First-principles data

1. aluminum nitride (AlN), Fe at the Al position (Fe_Al), charge 0, spin 5/2, about C3v symmetry, nucleus: Fe with 4 N at 1.95 to 1.97 Å, part of the defect and with the most spin: DD-PBE0 on HSE06 geometries (remark: transition-metal guests' couplings missed their lab check; the orbital term is left out, and may be large) isotropic component of the ⁵⁷Fe A tensor -15.2 MHz, axial component T of the ⁵⁷Fe hyperfine tensor (A∥ = a_iso + 2T) 0.04 MHz
2. the reaction CH3CH2OH* → CH2CH2OH* + H* on Ru(0001) precovered with 2.0 CH2CHCHCH2 per nm², 1.02 nm² cell: harmonic transition-state theory on optB88-vdW//rev-vdW-DF2 (remark: the same calculation in rev-vdW-DF2 missed its lab check on clean surfaces' barriers) log10(kf/s⁻¹) at 200 °C 4.0, log10(kf/s⁻¹) at 300 °C 5.4, log10(kf/s⁻¹) at 400 °C 6.4, base-10 logarithm of the per-site reverse rate constant in s⁻¹ at 300 °C and unit coverages 5.3
3. bixbyite indium oxide, complex of Ti at the In position and Mg at the In position (Ti_In–Mg_In), charge +1, spin 1/2, on the In site with 6 O at a mean 2.18 Å and the In site with 6 O at a mean 2.19 Å, about C1 symmetry, nucleus: O with 1 Ti at 1.93 Å, 1 In at 2.36 Å and 1 Mg at 2.48 Å, with the most spin: DD-PBE0 on HSE06 geometries (remark: a lower, rearranged state exists) isotropic part of the ¹⁷O hyperfine tensor -55.0 MHz, anisotropic part b of the ¹⁷O hyperfine interaction (A∥ = a_iso + 2b) -99.6 MHz, quadrupolar coupling constant χ of oxygen-17 -10.2 MHz, net spin within the atom's Voronoi cell 0.648 electrons
4. beta-Ga2O3 (space group C2/m), Al on Ga's site next to Mg on Ga's site, charge +1, spin 1, on the Ga site with 6 O at a mean 2.00 Å and the Ga site with 6 O at a mean 2.00 Å, about C1 symmetry, nucleus: Ga with 4 O at 1.81 to 1.92 Å, 1.92 Å from the atom with the most spin: r2SCAN on HSE06 geometries ⁶⁹Ga quadrupole coupling constant 29.6 MHz, net spin within the atom's Voronoi cell -0.006 electrons